Simulation summary

Within HSE06, a (100) slab of Sc-Fe-Co compound Sc4FeCo3 (No. 139) (film thickness 8.7 Å) (remark: doubtful: it includes the strain energy of another functional's geometry) is found to have a surface formation energy of 0.55 J m⁻².
A (10-10) slab of U-Hg compound UHg2 (No. 191) (film thickness 4.4 Å) was studied in r²SCAN, where its surface formation energy equals 0.94 J m⁻².
Within vdW-DF2, the (100) surface of Ta4FeCo (I422) (6.0 Å film) (remark: doubtful: it includes the strain energy of another functional's geometry) is found to have a surface formation energy of 2.39 J m⁻².
A (110) slab of L21 AlFe2Mn (film thickness 7.9 Å) was studied in PBEsol (remark: not the ground state), where its surface formation energy equals 2.95 J m⁻².
Within PBEsol, a (100) slab of Sc-Co-In compound Sc5Co2In4 (No. 55) (film thickness 3.7 Å) is found to have a surface formation energy of 1.35 J m⁻².
A (11-20) slab of CdHg2ZnS4 (cadmium mercury zinc sulfide) (No. 156) (film thickness 6.1 Å) was studied in r²SCAN+rVV10 (remark: doubtful: it includes the strain energy of another functional's geometry), where its surface formation energy equals 0.45 J m⁻².
Within rev-vdW-DF2, a (10-11) slab of hexagonal close-packed aluminium (film thickness 19.6 Å) (remark: doubtful: it includes the strain energy of another functional's geometry) is found to have a surface formation energy of 0.99 J m⁻². When Al (Fm-3m) is measured, the mean surface energy is 1.14 J/m² (in ultra high vacuum or helium).
The (010) surface of GaAl4As2Sb3 (Cm) (8.4 Å film) was studied in r²SCAN+rVV10 (remark: doubtful: it includes the strain energy of another functional's geometry), where its surface formation energy equals 0.78 J m⁻².
The (010) surface of GdF3 (Pnma) (7.0 Å film) was studied in SevenNet-l3i5 (machine-learned potential), where its surface formation energy equals 0.49 J m⁻².
A (101) slab of TlSe-type thallium indium telluride (film thickness 8.1 Å) was studied in PBEsol, where its surface formation energy equals 0.41 J m⁻².
The (110) surface of MgPb4Se5 (C2/m) (12.0 Å film) was studied in HSE06, where its surface formation energy equals 0.34 J m⁻².
Within r²SCAN, a (110) slab of Y-Pt-In compound Y2PtIn (No. 123) (film thickness 7.5 Å) is found to have a surface formation energy of 1.04 J m⁻².
Within SevenNet-l3i5+D3(BJ) (machine-learned potential), a (001) slab of low-cristobalite beryllium difluoride (film thickness 8.3 Å) is found to have a surface formation energy of 0.84 J m⁻².
The (10-10) surface of Ni2Si (P-62m) (11.1 Å film) was studied in HSE03 (remark: doubtful: it includes the strain energy of another functional's geometry), where its surface formation energy equals 2.25 J m⁻².
A (110) slab of Rh2NiGe (rhodium nickel germanide) (No. 225) (film thickness 6.2 Å) was studied in PBEsol, where its surface formation energy equals 1.81 J m⁻².
A (101) slab of Pd-Ag-Zn compound PdAg4Zn5 (No. 123) (film thickness 12.1 Å) was studied in r²SCAN, where its surface formation energy equals 1.22 J m⁻².
A (100) slab of Mg-Pd-Al compound Mg4PdAl (No. 97) (film thickness 16.8 Å) was studied in LDA (remark: doubtful: it includes the strain energy of another functional's geometry), where its surface formation energy equals 1.02 J m⁻².
A (001) slab of Au-Ag compound AuAg (No. 74) (film thickness 12.1 Å) was studied in r²SCAN, where its surface formation energy equals 1.03 J m⁻².
Within PET-MAD-S 1.6 (machine-learned potential), the (001) surface of NaAlSe2 (C2/m) (16.9 Å film) is found to have a surface formation energy of 0.48 J m⁻².
A (001) slab of YRh4Ge2 (yttrium rhodium germanide) (No. 136) (film thickness 5.8 Å) was studied in r²SCAN, where its surface formation energy equals 2.06 J m⁻².
The (11-20) surface of ZnMoN2 (P63mc) (4.3 Å film) was studied in HSE06 (remark: doubtful: it includes the strain energy of another functional's geometry), where its surface formation energy equals 1.88 J m⁻².
A (11-20) slab of SrLa2P (strontium lanthanum phosphide) (No. 160) (film thickness 6.1 Å) was studied in HSE06 (remark: doubtful: it includes the strain energy of another functional's geometry), where its surface formation energy equals 0.71 J m⁻².
Within PBEsol, a (10-10) slab of La-Rh-Pt-Sn compound La3Rh2PtSn3 (No. 189) (film thickness 19.4 Å) is found to have a surface formation energy of 1.19 J m⁻².
A (10-10) slab of Hf-Zr-Ru compound HfZr2Ru3 (No. 164) (film thickness 11.8 Å) was studied in HSE06 (remark: doubtful: it includes the strain energy of another functional's geometry), where its surface formation energy equals 2.64 J m⁻².